According to r²SCAN+D3(BJ), a sheet of GaTe has an electron affinity χ of 3.67 eV.
At the PET-OMat-S (machine-learned potential) level, FeB-type TiSi (-1.2% uniaxial strain along [100]) shows a cell volume per atom of 14.9 Å^3/atom.
At the PET-OMat-S (machine-learned potential) level, cubic LiK2SbI6 [#225] shows a cell volume per atom of 42.9 Å^3/atom.
According to r2SCAN, rhombohedral AlGa2LuO6 [#146] has a calculated E_g^dir of 3.966 eV.
According to SevenNet-l3i5 (machine-learned potential), tetragonal CuAgSc2Cl8 [#81] has a cell volume per atom of 30.5 Å^3/atom.
At the r²SCAN+rVV10 level, orthorhombic AlB2N3 [#63] (remark: doubtful) shows a hole conductivity effective mass (directional harmonic mean) of 1.006 m0.
At the HSE06 level, In3GaN4 [P3m1] (on the lattice of In3ScN4) shows a calculated E_g^dir of 0.668 eV.
According to PBE+U, melilite-type CoBa2Si2O7 has a net magnetization of 0.00 μB per atom.